HSE run on rutile SnO2 (P42/mnm), Zn on Sn's site, charge +1, spin 3/2, about Cs symmetry, nucleus: Sn with 6 O at 2.03 to 2.07 Å, 4.71 Å from the atom with the most spin, mean of 2 alike (remark: a lower, rearranged state exists; the isotropic part lacks core polarization) finished: A(¹¹⁹Sn) principal value (smallest in magnitude) = 7.09 MHz, principal ¹¹⁹Sn hyperfine coupling constant of intermediate magnitude = 7.31 MHz, tin-119 hyperfine tensor eigenvalue with the largest absolute value = 7.54 MHz